## zinc-blende GaSb (F-43m, #216), Ta at an interstitial site, with the pure elements as reservoirs
r²SCAN+rVV10 with HSE06 band edges results
remark: an unsure finite-size correction; a lower state may be missing; not checked against measurements
E_form (EF at midgap): 3.56 eV
preferred defect charge q with the electron chemical potential at mid-gap: 2 e

## zinc-blende AlAs (F-43m, #216), Mo at an interstitial site, with the pure elements as reservoirs
rev-vdW-DF2 with HSE06 band edges results
remark: a lower state may be missing; not checked against measurements
E_form (EF at midgap): 3.06 eV
preferred defect charge q with the electron chemical potential at mid-gap: 0.00 e

## zinc-blende InAs (F-43m), K on In's site, with the pure elements as reservoirs
DFT-HSE06 results
remark: not converged with the cell's size; not checked against measurements
E_form (EF at midgap): 2.75 eV
preferred defect charge q with the electron chemical potential at mid-gap: 0.00 e
defect formation energy at the valence band maximum (q = 0): 2.75 eV

## rhombohedral Sb2Te3 (R-3m, #166), Sn atom occupying a Te lattice site, on the 6c site with 3 Sb neighbours at a mean 3.00 Å, with the pure elements as reservoirs
rev-vdW-DF2 with HSE06 band edges results
remark: an unsure finite-size correction; a lower state may be missing; not checked against measurements
E_form (EF at midgap): 0.39 eV
preferred defect charge q with the electron chemical potential at mid-gap: -2 e

## FeSi-type RuSi, Cl at an interstitial site, with the pure elements as reservoirs
DFT-HSE06 results
remark: an unsure finite-size correction; a lower state may be missing; not checked against measurements
E_form (EF at midgap): 7.54 eV
preferred defect charge q with the electron chemical potential at mid-gap: 0.00 e
defect formation energy at the valence band maximum (q = +1): 7.18 eV
defect formation energy at the valence band maximum (q = 0): 7.54 eV

## α-Al2O3 (R-3c), Ta on Al's site, with the pure elements as reservoirs
DFT-HSE06 results
remark: a hybrid suits this metal reservoir poorly; not checked against measurements
E_form (EF at midgap): 3.60 eV
preferred defect charge q with the electron chemical potential at mid-gap: 2 e
defect formation energy at the valence band maximum (q = +2): -4.51 eV
defect formation energy at the valence band maximum (q = +1): -0.09 eV
defect formation energy at the valence band maximum (q = 0): 5.40 eV
defect formation energy at the valence band maximum (q = -1): 12.15 eV

## wurtzite GaN (P63mc, #186), Ni at an interstitial site, with the pure elements as reservoirs
r²SCAN with HSE06 band edges results
remark: a lower state may be missing; not checked against measurements
E_form (EF at midgap): 4.24 eV
preferred defect charge q with the electron chemical potential at mid-gap: 1 e

## 3R-MoS2 (R3m), Ti on Mo's site, with the pure elements as reservoirs
rev-vdW-DF2 with HSE06 band edges results
remark: not checked against measurements
E_form (EF at midgap): -0.90 eV
preferred defect charge q with the electron chemical potential at mid-gap: -1 e

## YAl3N4 (Cm, #8), Fe atom occupying an Al lattice site, an ordered alloy, on the 2a site with 4 N neighbours at a mean 1.96 Å, with the pure elements as reservoirs
rev-vdW-DF2 with HSE06 band edges results
remark: not checked against measurements
E_form (EF at midgap): 3.29 eV
preferred defect charge q with the electron chemical potential at mid-gap: 0.00 e

## rhombohedral Bi2Te3 (R-3m, #166), Al at an interstitial site, with the pure elements as reservoirs
rev-vdW-DF2 with HSE06 band edges results
remark: a lower state may be missing; not checked against measurements
E_form (EF at midgap): 0.13 eV
preferred defect charge q with the electron chemical potential at mid-gap: 3 e

## zinc-blende ZnTe, H atom occupying a Te lattice site, with the pure elements as reservoirs
r²SCAN+rVV10 with HSE06 band edges results
remark: not checked against measurements
E_form (EF at midgap): 3.23 eV
preferred defect charge q with the electron chemical potential at mid-gap: 1 e

## ZnInGaO4 (R3m, #160), Zr atom occupying a Zn lattice site, with the pure elements as reservoirs
DFT-HSE06 results
remark: a hybrid suits this metal reservoir poorly; not checked against measurements
E_form (EF at midgap): -6.52 eV
preferred defect charge q with the electron chemical potential at mid-gap: 2 e
defect formation energy at the valence band maximum (q = +2): -9.56 eV

## cubic SrTiO3 (Pm-3m), B on O's site, with the pure elements as reservoirs
r²SCAN with HSE06 band edges results
remark: an unsure finite-size correction; not checked against measurements
E_form (EF at midgap): -0.93 eV
preferred defect charge q with the electron chemical potential at mid-gap: 5 e

## cubic Sc2O3 (Ia-3, #206), Mg at an interstitial site, with the pure elements as reservoirs
rev-vdW-DF2 with HSE06 band edges results
remark: a lower state may be missing; not checked against measurements
E_form (EF at midgap): 0.12 eV
preferred defect charge q with the electron chemical potential at mid-gap: 2 e

## diamond-cubic Ge, Si at an interstitial site, with the pure elements as reservoirs
r²SCAN with HSE06 band edges results
remark: an unsure finite-size correction; a lower state may be missing; not checked against measurements
E_form (EF at midgap): 4.02 eV
preferred defect charge q with the electron chemical potential at mid-gap: 0.00 e

## Al7BN8 (Cm, #8), Mg atom occupying an Al lattice site, an ordered alloy, on the 4b site with 4 N neighbours at a mean 1.90 Å, with the pure elements as reservoirs
DFT-HSE06 results
remark: a lower state may be missing; not checked against measurements
E_form (EF at midgap): 1.85 eV
preferred defect charge q with the electron chemical potential at mid-gap: -1 e
defect formation energy at the valence band maximum (q = -1): 4.37 eV

## monoclinic ZrO2 (P21/c), S on O's site, on the 4e site with 3 Zr + 1 O neighbours at a mean 2.21 Å, in the growth that favours it most, with chemical potentials relative to the elements of -1.79 eV for S and -4.63 eV for O
r²SCAN with HSE06 band edges results
remark: not checked against measurements
E_form (EF at midgap): 2.08 eV

## 2H-WSe2 (P63/mmc, #194), N at an interstitial site, with the pure elements as reservoirs
r²SCAN+rVV10 with HSE06 band edges results
remark: a lower state may be missing; not checked against measurements
E_form (EF at midgap): 2.33 eV
preferred defect charge q with the electron chemical potential at mid-gap: -1 e

## fluorite CaF2, O at an interstitial site, with the pure elements as reservoirs
rev-vdW-DF2 with HSE06 band edges results
remark: a lower state may be missing; the guest may have taken a host atom's site; not checked against measurements
E_form (EF at midgap): 2.29 eV
preferred defect charge q with the electron chemical potential at mid-gap: -1 e

## Pb2ZrTiO6 (R3m, #160), Hf atom occupying a Ti lattice site, with the pure elements as reservoirs
DFT-HSE06 results
remark: a hybrid suits this metal reservoir poorly; not checked against measurements
E_form (EF at midgap): -1.09 eV
preferred defect charge q with the electron chemical potential at mid-gap: 0.00 e
defect formation energy at the valence band maximum (q = 0): -1.09 eV

## w-InN, C at an interstitial site, with the pure elements as reservoirs
rev-vdW-DF2 with HSE06 band edges results
remark: an unsure finite-size correction; a lower state may be missing; not checked against measurements
E_form (EF at midgap): 0.88 eV
preferred defect charge q with the electron chemical potential at mid-gap: 4 e

## tetragonal HfO2, Al atom occupying a Hf lattice site, with the pure elements as reservoirs
rev-vdW-DF2 with HSE06 band edges results
remark: not checked against measurements
E_form (EF at midgap): 2.39 eV
preferred defect charge q with the electron chemical potential at mid-gap: -1 e

## zinc-blende GeSi, Nb atom occupying a Si lattice site, with the pure elements as reservoirs
r²SCAN with HSE06 band edges results
remark: not checked against measurements
E_form (EF at midgap): 2.77 eV
preferred defect charge q with the electron chemical potential at mid-gap: -1 e

## tetragonal BaTiO3, Mg at an interstitial site, with the pure elements as reservoirs
DFT-HSE06 results
remark: the perfect host is probably unstable at 0 K; a lower state may be missing; not checked against measurements
E_form (EF at midgap): -0.71 eV
preferred defect charge q with the electron chemical potential at mid-gap: 2 e
defect formation energy at the valence band maximum (q = +2): -4.08 eV

## GeAsSe (Pnna, #52), Cl at an interstitial site, with the pure elements as reservoirs
rev-vdW-DF2 with HSE06 band edges results
remark: a lower state may be missing; not converged with the cell's size; not checked against measurements
E_form (EF at midgap): 0.23 eV
preferred defect charge q with the electron chemical potential at mid-gap: 1 e

## HfZrO4 (P21, #4), As at an interstitial site, an ordered alloy, with the pure elements as reservoirs
DFT-HSE06 results
remark: a lower state may be missing; not checked against measurements
E_form (EF at midgap): 6.19 eV
preferred defect charge q with the electron chemical potential at mid-gap: 3 e
defect formation energy at the valence band maximum (q = +3): -2.43 eV
defect formation energy at the valence band maximum (q = +1): 3.74 eV
defect formation energy at the valence band maximum (q = -1): 11.01 eV

## h-BN, F at an interstitial site, with the pure elements as reservoirs
r²SCAN+rVV10 with HSE06 band edges results
remark: a lower state may be missing; not checked against measurements
E_form (EF at midgap): -1.62 eV
preferred defect charge q with the electron chemical potential at mid-gap: -1 e

## ScAl7N8 (Cm, #8), C atom occupying a N lattice site, an ordered alloy, on the 4b site with 3 Al + 1 Sc neighbours at a mean 1.91 Å, with the pure elements as reservoirs
DFT-HSE06 results
remark: not checked against measurements
E_form (EF at midgap): 4.33 eV
preferred defect charge q with the electron chemical potential at mid-gap: -1 e
defect formation energy at the valence band maximum (q = +4): 1.50 eV
defect formation energy at the valence band maximum (q = +3): 2.01 eV
defect formation energy at the valence band maximum (q = 0): 4.59 eV
defect formation energy at the valence band maximum (q = -1): 7.01 eV

## As2Se3 (C2/m, #12), Zr atom occupying an As lattice site, on the 4i site with 6 Se neighbours at a mean 2.68 Å, with the pure elements as reservoirs
DFT-HSE06 results
remark: a hybrid suits this metal reservoir poorly; not checked against measurements
E_form (EF at midgap): -4.10 eV
preferred defect charge q with the electron chemical potential at mid-gap: 1 e
defect formation energy at the valence band maximum (q = +1): -4.61 eV
defect formation energy at the valence band maximum (q = -1): -2.97 eV

## bixbyite Dy2O3, Ge atom occupying a Dy lattice site, on the 8a site with 6 O neighbours at a mean 2.28 Å, with the pure elements as reservoirs
rev-vdW-DF2 with HSE06 band edges results
remark: the guest's 4f shell is frozen; not checked against measurements
E_form (EF at midgap): 5.49 eV
preferred defect charge q with the electron chemical potential at mid-gap: 1 e

## alpha-Ga2O3 (R-3c, #167), P atom occupying a Ga lattice site, with the pure elements as reservoirs
DFT-HSE06 results
remark: not checked against measurements
E_form (EF at midgap): -0.29 eV
preferred defect charge q with the electron chemical potential at mid-gap: 2 e
defect formation energy at the valence band maximum (q = +2): -4.93 eV

## tetragonal PbTiO3 (P4mm), H on O's site, on the 1b site with 1 Ti neighbours at a mean 1.76 Å, with the pure elements as reservoirs
r²SCAN with HSE06 band edges results
remark: not checked against measurements
E_form (EF at midgap): 3.74 eV
preferred defect charge q with the electron chemical potential at mid-gap: 1 e